DFT results

Within HSE, Li on W's site in 2H-WSe2 [P63/mmc] is found to have a shortest Li–Se bond length, q = 0 of 2.55 Å, a Li displacement from the ideal lattice site, charge state 0 of 0.10 Å, a shortest Li–Se bond length, q = -1 of 2.56 Å, a Li displacement from the ideal lattice site, charge state -1 of 0.12 Å, a shortest Li–Se bond length, q = -2 of 2.55 Å and a Li displacement from the ideal lattice site, charge state -2 of 0.07 Å.